First-principles data

amorphous InGaZnO4 (cooled at 270 K/ps), O atom (bonded to 2 In and 2 Zn at 2.05 to 2.13 Å), defect-free, quenched sample 5 by r2SCAN with semicore states (remark: such values missed their lab check; a learned potential made the glass) → nuclear quadrupole coupling constant C_Q of ¹⁷O 2.65 MHz